formula & system & theory & remark & result \\
\hline
rutile-phase TiO₂ & (001) film at 50% of the full misfit strain on IrO₂, space group P42/mnm, ideal rutile axes with a ≤ b, single domain, T = 0 K, constant strain & PBEsol & the same calculation in r2SCAN+rVV10 missed its lab check; functionals disagree over twofold along one direction; undoped rutile TiO2 comes out much too soft & mean static dielectric constant ε0 362; total (electronic + ionic) out-of-plane dielectric constant 580; static dielectric tensor component εaa 254; εb(0) 254; static permittivity parallel to the c axis 580 \\
polar orthorhombic (Pca21) Hf0.5Zr0.5O2 with Ce on 12.5% of the cation sites & (111) film at 0% biaxial strain, one quasi-random Hf14Zr14Ce4O64 cell & LDA & not checked against measurements & mean strain-clamped static permittivity, electronic plus ionic 25.7; through-thickness static dielectric constant at fixed strain 25.5; tr(ε∞)/3 5.66; clamped static relative permittivity along a (long axis) 22.2; clamped static relative permittivity along b 27.3; ε33^S (static, polar axis c) 27.5 \\
monoclinic Hf₀.₅Zr₀.₅O₂, space group P21/c, doped with strontium (6.25% of cation sites) and containing 3.12% compensating oxygen vacancies & in-plane cell vectors of the polar phase's (001) plane scaled by -2% biaxial strain, own orientation of lowest energy, one special quasi-random Hf₁₅Zr₁₅Sr₂O₆₂ cell & LDA & not checked against measurements & mean strain-clamped static permittivity, electronic plus ionic 18.0; static permittivity normal to the film at fixed strain, with its long axis along the film's normal and its twofold axis in the film's plane 15.4; tr(ε∞)/3 5.08; lowest principal static κ at fixed strain 15.2; middle eigenvalue of the static dielectric tensor at fixed strain 18.7; maximum principal value of the clamped static dielectric tensor (constant strain) 20.2 \\
Pca2₁ HfO₂ with 12.5% Nd on cation sites, compensated by vacancies on 3.12% of O sites & stress-free, Hf₂₈Nd₄O₆₂ SQS supercell, one configuration & r2SCAN+rVV10 & the polar phase is strongly distorted & mean strain-clamped static permittivity, electronic plus ionic 24.0; clamped static relative permittivity along a (long axis) 20.7; clamped static relative permittivity along b 25.4; ε33^S (static, polar axis c) 26.0 \\
Ge-doped tetragonal ZrO₂ (P42/nmc) with 6.25% of the cation sites substituted & in-plane cell vectors of the polar phase's (001) plane scaled by 0% biaxial strain, own orientation of lowest energy, one special quasi-random Zr₃₀Ge₂O₆₄ cell & r2SCAN+rVV10 & this method missed its lab check & mean strain-clamped static permittivity, electronic plus ionic 39.2; strain-clamped static relative permittivity normal to the film, fourfold axis perpendicular to the film normal 48.7; lowest principal static κ at fixed strain 18.2; middle eigenvalue of the static dielectric tensor at fixed strain 48.7; maximum principal value of the clamped static dielectric tensor (constant strain) 50.8 \\
tetragonal (P42/nmc) ZrO₂:Sc with Sc at a cation-site fraction of 6.25% and compensating V_O at an O-site fraction of 1.56% & in-plane cell vectors of the polar phase's (111) plane scaled by -1% biaxial strain, own orientation of lowest energy, one special quasi-random Zr₃₀Sc₂O₆₃ cell & r2SCAN+rVV10 & this method missed its lab check & mean strain-clamped static permittivity, electronic plus ionic 45.8; static permittivity normal to the film at fixed strain, with its fourfold axis at about 55° to the film's normal 56.6; lowest principal static κ at fixed strain 19.4; middle eigenvalue of the static dielectric tensor at fixed strain 43.9; maximum principal value of the clamped static dielectric tensor (constant strain) 74.1 \\
Pca2₁ HfO₂ with 3.12% Be on cation sites, compensated by vacancies on 1.56% of O sites & stress-free, Hf₃₁BeO₆₃ SQS supercell, one configuration & HSE06 & - & mean strain-clamped static permittivity, electronic plus ionic 21.0; clamped static relative permittivity along a (long axis) 18.2; clamped static relative permittivity along b 22.5; ε33^S (static, polar axis c) 22.1 \\
tetragonal (P42/nmc) HfO₂:Gd with Gd at a cation-site fraction of 6.25% and compensating V_O at an O-site fraction of 1.56% & in-plane cell vectors of the polar phase's (111) plane scaled by +2% biaxial strain, own orientation of lowest energy, one special quasi-random Hf₃₀Gd₂O₆₃ cell & r2SCAN & the same calculation in r2SCAN+rVV10 missed its lab check; the tetragonal cell is distorted, and is tetragonal only on average & mean strain-clamped static permittivity, electronic plus ionic 28.5; static permittivity normal to the film at fixed strain, with its fourfold axis at about 55° to the film's normal 25.5; lowest principal static κ at fixed strain 19.6; middle eigenvalue of the static dielectric tensor at fixed strain 29.7; maximum principal value of the clamped static dielectric tensor (constant strain) 36.1 \\
polar orthorhombic (Pca21) ZrO2 with Y on 6.25% of the cation sites and Ta on 6.25% of the cation sites & (001) film at -2% biaxial strain, one quasi-random Zr28Y2Ta2O64 cell & LDA & not checked against measurements & mean strain-clamped static permittivity, electronic plus ionic 23.5; through-thickness static dielectric constant at fixed strain 25.4; tr(ε∞)/3 5.49; clamped static relative permittivity along a (long axis) 20.2; clamped static relative permittivity along b 24.9; ε33^S (static, polar axis c) 25.4 \\
Ga+Ta co-substituted Hf₀.₅Zr₀.₅O₂ with the tetragonal P42/nmc structure (cation-site fractions: 12.5% Ga, 12.5% Ta) & stress-free, Hf₁₂Zr₁₂Ga₄Ta₄O₆₄ SQS supercell, one configuration & r2SCAN & the same calculation in r2SCAN+rVV10 missed its lab check; the tetragonal cell is distorted, and is tetragonal only on average; the cell is held, and may deform if free; linear only in small fields & mean strain-clamped static permittivity, electronic plus ionic 44.5; lowest principal static κ at fixed strain 18.2; middle eigenvalue of the static dielectric tensor at fixed strain 46.5; maximum principal value of the clamped static dielectric tensor (constant strain) 68.8 \\
perovskite SrHfO3 with 1 Al for Hf and 1 Ta for Hf in 8 formula units & lowest arrangement found, stress-free, space group P-1, pseudocubic axes a ≤ b ≤ c, single domain at 0 K and fixed strain & PBEsol & the same calculation in r2SCAN+rVV10 missed its lab check & mean static dielectric constant ε0 38.6; static dielectric tensor component εaa 36.3; εb(0) 39.0; static permittivity parallel to the c axis 40.6 \\
tetragonal (P42/nmc) Hf₀.₅Zr₀.₅O₂:Zn with Zn at a cation-site fraction of 3.12% and compensating V_O at an O-site fraction of 1.56% & in-plane cell vectors of the polar phase's (001) plane scaled by 0% biaxial strain, own orientation of lowest energy, one special quasi-random Zr₁₆Hf₁₅ZnO₆₃ cell & r2SCAN & the same calculation in r2SCAN+rVV10 missed its lab check; the tetragonal cell is distorted, and is tetragonal only on average & mean strain-clamped static permittivity, electronic plus ionic 39.9; strain-clamped static relative permittivity normal to the film, fourfold axis perpendicular to the film normal 52.0; lowest principal static κ at fixed strain 19.6; middle eigenvalue of the static dielectric tensor at fixed strain 47.4; maximum principal value of the clamped static dielectric tensor (constant strain) 52.5 \\
rutile-phase TiO₂ containing 1 Y in place of Ti and 1 F in place of O per 16 formula units & lowest-energy configuration found, relaxed at zero stress, space group Cm, ideal rutile axes a ≤ b, single domain, clamped, 0 K & PBEsol & the same calculation in r2SCAN+rVV10 missed its lab check; the rutile cell can't hold a distortion that may lower it; a very soft mode makes the permittivity uncertain along one axis; functionals disagree on how polar it is; the cell is polar, so this may be a frozen ferroelectric's response; undoped rutile TiO2 comes out much too soft & mean static dielectric constant ε0 560; static dielectric tensor component εaa 610; εb(0) 610; static permittivity parallel to the c axis 474 \\
tetragonal (P42/nmc) Hf0.5Zr0.5O2 with Si on 6.25% of the cation sites and uncompensated vacancies on 1.56% of the O sites & stress-free, one quasi-random Hf15Zr15Si2O63 cell & r2SCAN+rVV10 & this method missed its lab check; the tetragonal cell is distorted, and is tetragonal only on average; the cell is held, and may deform if free & mean strain-clamped static permittivity, electronic plus ionic 61.0; lowest principal static κ at fixed strain 19.1; middle eigenvalue of the static dielectric tensor at fixed strain 46.0; maximum principal value of the clamped static dielectric tensor (constant strain) 117.8 \\
ZrO₂:Nb,N (P21/c monoclinic) with 12.5% cation-site Nb and 6.25% anion-site N & stress-free, Zr₂₈Nb₄O₆₀N₄ SQS supercell, one configuration & r2SCAN & - & mean strain-clamped static permittivity, electronic plus ionic 22.4; lowest principal static κ at fixed strain 17.6; middle eigenvalue of the static dielectric tensor at fixed strain 24.1; maximum principal value of the clamped static dielectric tensor (constant strain) 25.6 \\
tetragonal P42/nmc phase of ZrO₂ with Sn on 6.25% of the cation sublattice and charge-uncompensated vacancies on 1.56% of the O sublattice & stress-free, Zr₃₀Sn₂O₆₃ SQS supercell, one configuration & r2SCAN+rVV10 & this method missed its lab check & mean strain-clamped static permittivity, electronic plus ionic 48.0; lowest principal static κ at fixed strain 19.0; middle eigenvalue of the static dielectric tensor at fixed strain 60.5; maximum principal value of the clamped static dielectric tensor (constant strain) 64.5 \\
monoclinic ZrO₂ of space group P21/c doped with Al (6.25% of cation sites) and Ga (6.25% of cation sites), compensated by vacancies on 3.12% of O sites & stress-free, Zr₂₈Al₂Ga₂O₆₂ SQS supercell, one configuration & HSE06 & - & mean strain-clamped static permittivity, electronic plus ionic 18.9; lowest principal static κ at fixed strain 16.8; middle eigenvalue of the static dielectric tensor at fixed strain 19.3; maximum principal value of the clamped static dielectric tensor (constant strain) 20.6 \\
tetragonal (P42/nmc) HfO2 & clamped to the polar phase's (111) plane at -1% biaxial strain, in its own lowest orientation & PBEsol & the same calculation in r2SCAN+rVV10 missed its lab check; functionals disagree widely & mean strain-clamped static permittivity, electronic plus ionic 166.6; static permittivity normal to the film at fixed strain, with its fourfold axis at about 55° to the film's normal 300.3; lowest principal static κ at fixed strain 17.9; middle eigenvalue of the static dielectric tensor at fixed strain 61.0; maximum principal value of the clamped static dielectric tensor (constant strain) 420.9 \\
anatase modification of TiO₂ & monodomain epitaxial (101) film, misfit strain 0%, I41/amd symmetry, ideal anatase cell setting, at 0 K and constant strain & PBEsol & the same calculation in r2SCAN+rVV10 missed its lab check & mean static dielectric constant ε0 51.9; total (electronic + ionic) out-of-plane dielectric constant 58.7; static dielectric tensor component εaa 63.1; εb(0) 63.0; static permittivity parallel to the c axis 29.6 \\
Pca2₁ Hf₀.₂₅Zr₀.₇₅O₂ with 6.25% Ba on cation sites, compensated by vacancies on 3.12% of O sites & stress-free, Zr₂₃Hf₇Ba₂O₆₂ SQS supercell, one configuration & r2SCAN & - & mean strain-clamped static permittivity, electronic plus ionic 25.8; clamped static relative permittivity along a (long axis) 23.1; clamped static relative permittivity along b 25.8; ε33^S (static, polar axis c) 28.5 \\
tetragonal (P42/nmc) ZrO₂:Al with Al at a cation-site fraction of 18.8% and compensating V_O at an O-site fraction of 4.69% & stress-free, Zr₂₆Al₆O₆₁ SQS supercell, one configuration & r2SCAN & the same calculation in r2SCAN+rVV10 missed its lab check; the tetragonal cell is distorted, and is tetragonal only on average & mean strain-clamped static permittivity, electronic plus ionic 25.7; lowest principal static κ at fixed strain 20.6; middle eigenvalue of the static dielectric tensor at fixed strain 27.2; maximum principal value of the clamped static dielectric tensor (constant strain) 29.3 \\
Pca2₁ Hf₀.₅Zr₀.₅O₂ with 6.25% Sb on cation sites, compensated by vacancies on 1.56% of O sites & stress-free, Hf₁₅Zr₁₅Sb₂O₆₃ SQS supercell, one configuration & r2SCAN & - & mean strain-clamped static permittivity, electronic plus ionic 24.9; clamped static relative permittivity along a (long axis) 22.4; clamped static relative permittivity along b 26.4; ε33^S (static, polar axis c) 25.8 \\
HfO₂:Al (tetragonal P42/nmc, 12.5 cat.% Al, compensating V_O at 3.12% of O sites, dopants sequentially filling adjacent cation planes ⊥ polar-phase c axis) & unstrained Hf₂₈Al₄O₆₂ supercell & r2SCAN+rVV10 & this method missed its lab check; the tetragonal cell is distorted, and is tetragonal only on average & mean strain-clamped static permittivity, electronic plus ionic 25.2; lowest principal static κ at fixed strain 16.6; middle eigenvalue of the static dielectric tensor at fixed strain 26.8; maximum principal value of the clamped static dielectric tensor (constant strain) 32.3 \\
(Zn, Mo) co-doped monoclinic ZrO₂ (P21/c) with 3.12% Zn and 3.12% Mo on the cation sites & stress-free, Zr₃₀ZnMoO₆₄ SQS supercell, one configuration & HSE06 & - & mean strain-clamped static permittivity, electronic plus ionic 20.3; lowest principal static κ at fixed strain 16.9; middle eigenvalue of the static dielectric tensor at fixed strain 21.1; maximum principal value of the clamped static dielectric tensor (constant strain) 23.0 \\